DFT results

SrPdZnSn2, (100) surface slab, about 9 Å thick (on the ordered crystal's own axes)
functional: DFT-PBEsol
remark: doubtful
near-Fermi-level density of states (DOS, window half-width ≈ 0.2 eV): 0.558 states/eV per atom

PdNiGe (P4/nmm), Mo substituting for Pd, 25% Mo
functional: DFT-r2SCAN
near-Fermi-level density of states (DOS, window half-width ≈ 0.4 eV): 0.601 states/eV per atom

Ga2Al2PAs3 (Pmm2)
functional: GAM
elastic-constant Debye temperature TD: 383.2 K

Sn3Se4(001) surface (C2/m), 6.2 Å film
functional: r²SCAN+rVV10
surface energy σ: 0.6 J/m2

LiHg11Se6Te6 (Cm), close pair
functional: DFT-r2SCAN
pair interaction energy E_int (negative values indicate attraction): 0.340 eV

Co2AlGe (P4/mmm), neutral Al vacancy, 32-atom cell
functional: DFT (LDA)
near-Fermi-level density of states (DOS, window half-width ≈ 0.4 eV): 0.533 states/eV per atom

InYAl2N4 (P3m1), neutral Y antisite on the In site, under +3% of biaxial strain in the (0001) plane (on the ordered crystal's own axes), 32-atom cell
functional: r²SCANh
calculated largest energy gap near the Fermi level: 2.653 eV
calculated energy of the lowest unoccupied state relative to the highest occupied state: 2.653 eV

Zr3AuC (Cmcm), neutral Zr vacancy (15-fold site), 30-atom cell
functional: DFT-r2SCAN
near-Fermi-level density of states (DOS, window half-width ≈ 0.4 eV): 0.681 states/eV per atom

K2AuSb (Cmcm), Cd at the Au position, 1 in 8
functional: DFT-HSE06
calculated largest energy gap near the Fermi level: 1.179 eV
calculated energy of the lowest unoccupied state relative to the highest occupied state: 0.000 eV

Mn4Al3 (I4/mmm)
functional: DFT-r2SCAN
single-crystal elastic constant C33: 253.5 GPa
single-crystal elastic constant C44: 198.3 GPa
polycrystalline Poisson's ratio ν (Hill average): 0.232
polycrystalline longitudinal elastic wave velocity vl: 7.749 km/s
speed of sound (shear waves, polycrystal): 4.577 km/s
elastic-constant Debye temperature TD: 663.9 K

Ca2IrInN (P4/mmm)
functional: MS-B86bl
near-Fermi-level density of states (DOS, window half-width ≈ 0.4 eV): 0.436 states/eV per atom

Ru4Ir4Ni(110) surface (I4/mmm), 11.3 Å film
functional: DFT-r2SCAN
near-Fermi-level density of states (DOS, window half-width ≈ 0.2 eV): 1.120 states/eV per atom

Ta2CrS5Se (Cm)
functional: HISS
near-Fermi-level density of states (DOS, window half-width ≈ 0.2 eV): 0.212 states/eV per atom
spin polarisation near the Fermi level: -100 %
max. atomic spin moment ms: 2.816 μ_B

ScTiMn4 (F-43m), Zr at the Sc position, 1 in 4
functional: SCAN
remark: doubtful
near-Fermi-level density of states (DOS, window half-width ≈ 0.4 eV): 0.689 states/eV per atom
spin polarisation near the Fermi level: 16.65 %
net spin magnetization integrated over the cell: 14.36 μ_B
max. atomic spin moment ms: 1.379 μ_B

Pb2Sn2SeTe2S (Pm)
functional: DFT-HSE06
median optical transition energy: 2.100 eV

SiP, Ge substituting for Si in a sheet, 1 in 32
functional: DFT-r2SCAN
lattice constant a: 3.523 Å
geometric thickness (center to center of the outermost atoms): 4.410 Å
average distance from the dopant site to its 4 nearest neighbors: 2.350 Å
areal strain based on area per atom: 0.167 %

MgV4S8 (F-43m), (001) surface, 9.7 Å film
functional: DFT-PBEsol
max. atomic spin moment ms: 1.449 μ_B

HfPd3, (0001) surface slab, about 12 Å thick, with Pt for the outermost Pd
functional: DFT-PBEsol
electron work function: 5.3 eV

MoCrPt14 (P4/mmm), neutral Pt vacancy (site 3 of 5), 32-atom cell
functional: DFT-r2SCAN
remark: doubtful
net spin magnetization integrated over the cell: 4.937 μ_B

benitoite-type BaSi4O9, B at the Si position (6-fold site), 1 in 8
functional: DFT-PBEsol
ΔE_sub: 5.2 eV

Ba8V7O22 (R-3m)
functional: r²SCAN+D3(BJ)-ATM
remark: doubtful: the run may have ended in a false, metastable or unconverged electronic or spin state
near-Fermi-level density of states (DOS, window half-width ≈ 0.4 eV): 0.193 states/eV per atom
spin polarisation near the Fermi level: 87.42 %

MnCoNi2Al4 (P4/mmm)
functional: DFT-r2SCAN
remark: doubtful: a missing or small moment may come from starting with too little spin, or none
cell volume per atom: 12 A^3/atom

Au8In (C2/m), neutral interstitial H atom, 27-atom cell, In-rich
functional: GAM
remark: doubtful: it includes the strain energy of another functional's geometry
formation enthalpy: 1.7 eV

YScCu2Ga2 (P-3m1), Zr at the Sc position, 1 in 6
functional: r²SCAN+SOC
near-Fermi-level density of states (DOS, window half-width ≈ 0.4 eV): 0.488 states/eV per atom